DFT results

SrLaInSeS3 (Pnma) by r2SCAN+rVV10 → density 4.95 g/cm³, energy above competing phases 31 meV/atom, cohesive energy 4.83 eV/atom
Ga16Ge15As8Te8 (P3m1) by r2SCAN → formation energy -0.20 eV/atom
Mg4As2Se (3 1 1) surface (Fd-3m) by r2SCAN → surface energy 0.65 J/m2
Sc5GeTa18S36 (P312) by r2SCAN+rVV10 → shear modulus 67 GPa, Young's modulus 164 GPa
CsIr2Al9 (P6/mmm) by r2SCAN → bulk modulus 83 GPa
KIr2B2 (I4/mmm) by r2SCAN+rVV10 → bulk modulus 76 GPa
ScMnCo (0 1 3) surface (Imma) by r2SCAN → work function 3.69 eV
MnNi2 (I41/amd) by r2SCAN → spin polarisation of the current, negative for the minority spin 51 %, lowest plasma frequency of any direction 4.82 eV, highest plasma frequency of any direction 5.30 eV, resistivity times mean free path 10.3 10⁻¹⁶ Ω m², resistivity times mean free path, along the best axis 9.0 10⁻¹⁶ Ω m², resistivity times mean free path, along the worst axis 14.5 10⁻¹⁶ Ω m²
MoIn26SnP26 (F-43m) by r2SCAN+rVV10 → volume 25.8 Å³/atom
Ni(HNO3)(NO3)2 (Cc) by r2SCAN+U+rVV10 (remark: the magnetic order is undecided) → largest atomic moment 1.72 μB, magnetisation 0.14 T, lead of parallel spins over the best other order 0.0 meV per magnetic atom
RbGaSe2 (C2/c) by r2SCAN+rVV10 → bulk modulus 29 GPa
Zn7MnV16O48 (C2/m) by HSE06 → calculated band gap 2.34 eV